{"formula": "a-In-Ga-O (cation ratio In:Ga = 1:1)", "case": "O atom (bonded to 3 Ga; 2.72 Å from the defect) at an O vacancy with one H 3.7 Å away (charge -1; as H on metal; the missing O was bonded to 1 In and 2 Ga; the metals nearest to the vacant site are In at 1.5 Å, In at 2.0 Å, In at 2.4 Å, In at 3.3 Å and Ga at 3.3 Å)", "xc": "LAK on r²SCAN geometries", "remark": "such values missed their lab check; a learned potential made the glass; it may ionize in a larger cell; metals trap two of the electrons, and in HSE06 such forms are almost never as stable as charge +1", "¹⁷O quadrupolar coupling constant C_Q [MHz]": 5.24}
{"formula": "NbN", "sg": "P-6m2", "case": "interstitial Sn atom", "xc": "r2SCAN", "remark": "not checked against measurements; it pushes an atom of N off its site", "solution energy of Sn relative to bulk Sn [eV]": 14.04}
{"formula": "otherwise H-covered InN(0001)", "case": "reaction CH3* + H* → CH4(g) (recombinative desorption) at two neighbouring top atoms (In-CH3 and In-H), H on three top atoms in four, 1.30 nm² cell", "xc": "HSE06-D3(BJ)//r²SCAN+rVV10", "remark": "r2SCAN+rVV10 missed its lab check on barriers", "activation energy [eV]": 1.93}
{"formula": "•N≡Si2Ga dangling bond with an added F, near the interface of Si3N4 on polar-face Al0.25Ga0.75N", "case": "1.3 Å into the a-Si3N4 layer from interface 1 with the (0001) metal face of Al0.25Ga0.75N", "xc": "HSE06", "remark": "one site in one model; the site was built around H, so may be tight; a lower structure may be missing; the passivant doesn't stay bonded at the defect; the defect moves or rebonds away from this site; not checked against measurements", "energy change upon passivation, with atoms supplied by or released as F2 molecules and the Fermi energy at the center of the Al0.25Ga0.75N bandgap (negative when exothermic) [eV]": -1.84, "reaction energy for defect + HF → passivated defect + 1/2 H2 (negative if exothermic), Fermi level at midgap of Al0.25Ga0.75N [eV]": 1.06}
{"formula": "TaAl3", "sg": "I4/mmm", "case": "D022 structure, in shear on (001) along [010], other stresses relaxed", "xc": "PBEsol", "shear force per unit deformed area at 1.4% shear strain [GPa]": 1.54, "shear force per unit deformed area at 3.5% shear strain [GPa]": 3.81, "shear force per unit deformed area at 7% shear strain [GPa]": 7.39, "shear force per unit deformed area at 10.5% shear strain [GPa]": 10.6, "shear force per unit deformed area at 14% shear strain [GPa]": 13.2, "shear force per unit deformed area at 17.5% shear strain [GPa]": 15.1}
{"formula": "free-standing (-111) slab of monoclinic (P21/c) Hf0.5Zr0.5O2 with 6 cation layers", "case": "Hf and Zr in alternate planes, bare, doped with 1 Y for Hf and 1 interstitial H per 44 Å² cell, dopants in the second cation layer", "xc": "one-shot HSE06 on r²SCAN+rVV10 orbitals and geometries", "remark": "not checked against measurements", "E_sol relative to bixbyite Y2O3 and H2O (taken up) and monoclinic HfO2 (given off) [eV per Y]": 0.260}
{"formula": "wurtzite GaN", "sg": "P63mc", "case": "Al on Ga's site next to P on N's site, net spin 1 μB at charge +1 and 0 μB at charge 0", "xc": "r2SCAN", "remark": "the pair isn't bound at some charges; one charge would lose its carrier to a band; depends on the cell's size; from an extrapolated curve; such values missed their lab check", "relaxation energy in charge state +1, from the equilibrium geometry of charge state 0 [eV]": 0.21, "SHR in charge state +1, from the geometry of charge state 0": 3.8}
{"formula": "RhSi", "sg": "Pnma", "case": "interstitial Cu diffusion, lattice parameters b < a < c", "xc": "r2SCAN", "Bader charge on Cu in the most stable configuration [e]": -0.51, "magnetic moment of Cu in the lowest-energy state [Bohr magnetons]": 0, "relaxation volume Ω_rel of the lowest-energy state [Å3]": 13.0, "minimum Cu-Si distance in the ground state [Å]": 2.14, "minimum Cu-Rh distance in the ground state [Å]": 2.47}
{"formula": "cubic Y2O3", "case": "Si–vacancy defect pair (Si_Y–V_O), charge +2, spin 1/2, on the Y site with 6 O at a mean 2.28 Å, about C1 symmetry, nucleus: O with 1 Si at 1.68 Å and 3 Y at 2.46 to 2.76 Å, 2.46 Å from the atom with the most spin", "xc": "r²SCAN on HSE06 geometries", "remark": "in a test radical the isotropic part was over 25% off the all-electron value", "isotropic ¹⁷O HFCC [MHz]": -14.6, "axial component of the ¹⁷O hyperfine tensor, (A∥ − A_iso)/2 [MHz]": -2.59}
{"formula": "a-In-Zn-O (cation ratio In:Zn = 5:1)", "case": "H atom (of a hydroxyl; nearest O at 0.978 and 2.13 Å; its O has In at 2.05 Å (which has 4 O), In at 2.18 Å (6 O)) at interstitial H (charge -1; as a hydroxyl; nearest metals In at 2.7 Å, In at 2.7 Å, In at 2.9 Å, In at 3.3 Å and In at 3.3 Å)", "xc": "LAK on r²SCAN geometries", "remark": "such values missed their lab check, which had only other elements; a learned potential made the glass; metals trap two of the electrons, and in HSE06 such forms are almost never as stable as charge +1; includes a lasting rearrangement of the glass", "²H quadrupole coupling C_Q (eQV_zz/h) [MHz]": 0.260, "EFG asymmetry parameter η": 0.06}
{"formula": "β-Si3N4", "case": "Tc substituting for Si, charge 0, spin 1/2, about Cs symmetry, nucleus: N with 2 Si at 1.70 to 1.71 Å and 1 Tc at 1.90 Å, 1.9 Å from the atom with the most spin, mean of 2 alike", "xc": "HSE06", "a_iso(¹⁴N) [MHz]": 0.57, "dipolar hyperfine coupling T of ¹⁴N (A∥ = A_iso + 2T) [MHz]": 5.15, "quadrupolar coupling constant CQ for nitrogen-14 [MHz]": -1.51, "EFG asymmetry parameter η": 0.19, "Voronoi spin population of the atom [electrons]": 0.091, "PAW-sphere s spin population of the atom [electrons]": 0.001}
{"formula": "rutile GeO2", "case": "N substituting for O, N↑ − N↓ equivalent to 0 μB at q = +3 and 1 μB at q = +2", "xc": "DD-r²SCAN", "remark": "it has rearranged away from the named sites; one charge is never the lowest (negative U); the same atoms are lower as another defect", "configuration-coordinate difference ΔQ between the q = +3 and q = +2 equilibrium geometries [amu^½ Å]": 5.25, "largest shift in atomic position between the relaxed +3 and +2 charge states [Å]": 0.67}